Calculated properties

Compound	Case	Method	Remark	Result
rock-salt lanthanum monobismuthide	-	RPBE + Boltzmann transport with electron-phonon scattering	the same calculation in r2SCAN missed its lab check on Hall coefficients for a constant mean free path; without dispersion, so weakly bound layers or chains may lie too far apart; the functionals disagree on the Hall coefficient's sign	normal Hall coefficient at 295 K (low field, negative for n-type conduction) -31.6 ×10⁻¹⁰ m³/C; phonon-limited Hall mobility μH at 295 K 42 cm² V⁻¹ s⁻¹
amorphous InGaO_x (In/Ga = 1/1)	In atom (neighbours O at 2.00, 2.05 and 2.14 Å; H at 1.71 Å; nearest metal In at 3.19 Å; 1.71 Å from the defect) at interstitial H (charge -1; as H on metal; nearest metals In at 1.7 Å, In at 2.0 Å, Ga at 3.2 Å, Ga at 3.5 Å and In at 3.5 Å)	HSE06 ΔSCF on r2SCAN geometries	not checked against measurements; a learned potential made the glass; usually not the lowest form at this charge; includes a lasting rearrangement of the glass; without the cell's charged background, about 0.2 eV higher per unit of positive charge	In 3d XPS binding energy shift vs. the mean over In atoms in the defect-free film -0.01 eV
bare ruthenium(0001)	reaction MoO2Cl2 → MoO2Cl* + Cl* at a full inhibitor layer of trimethoxy(propyl)silane (bound by Si(nPr)(OMe)3 → SiC6H15O3* + ½ H2; 1.9 per nm²), less one molecule per cell,, surface cell area 1.57 nm², p = 10 Pa	transition-state theory on rev-vdW-DF2//r2SCAN+rVV10	not checked against measurements; an upper limit; with estimated vibrations	log10(net TOF / s⁻¹) at 250 °C, without competing reactions 4.2; log10(net TOF / s⁻¹) at 400 °C, without competing reactions 4.2; log10(net TOF / s⁻¹) at 550 °C, without competing reactions 4.1
gas-phase negative ion formation via e⁻ + WOI2 → WOI + I⁻	-	CCSD(T)//ωB97X-D3(BJ)	not checked against measurements; some of this molecule's thresholds have a large triples correction	thermodynamic threshold (T = 0 K) 0.35 eV
elementary step N(CH3)2* + * → CH3NCH2* + H* on W(110)	-	harmonic transition-state theory on optB88-vdW//rev-vdW-DF2	the same calculation in rev-vdW-DF2 missed its lab check on barriers	log₁₀ of the forward rate constant kf (s⁻¹) at 200 °C 7.8; log₁₀ of the forward rate constant kf (s⁻¹) at 300 °C 8.7; log₁₀ of the forward rate constant kf (s⁻¹) at 400 °C 9.3; log10 of the reverse rate constant in s⁻¹ at 300 °C, per site at unit coverages 0.9
(111) face of bare copper	ordered monolayer of the thiol C6HF5S (R-SH → RS* + ½ H2, R = pentafluorophenyl)	optB88-vdW on rev-vdW-DF2 geometries	this kind of calculation missed its lab check; without the metal adatoms that real thiolates bind	energetically most favorable coverage on a per-molecule basis (out of 2.6, 3.04 and 3.64) 3.04 molecules/nm²
antipolar Pbca Hf0.5Zr0.5O2 co-doped with 12.5% Y and 6.25% Ce on the cation sublattice and charge-compensated by 3.12% vacancies on the O sublattice	fully relaxed, single Hf13Zr13Y4Ce2O62 SQS	r2SCAN+rVV10	-	effective coordination number of yttrium 6.7; mean bond length of yttrium atoms 2.277 angstrom; effective coordination number of hafnium 6.7; mean bond length of hafnium atoms 2.130 angstrom; effective coordination number of zirconium 6.6; mean bond length of zirconium atoms 2.145 angstrom
Si3Ge:P (host space group P-4m2, [P] = 3.8×10²⁰ cm⁻³, 3.12% of Ge sites)	ordered-alloy model without spin-orbit coupling, periodic arrangement of neutral dopant atoms, undoped bulk r2SCAN cell dimensions	TASK on r2SCAN geometries	not checked against measurements; the sampled k-points may miss some valleys	EF − EC 0.342 eV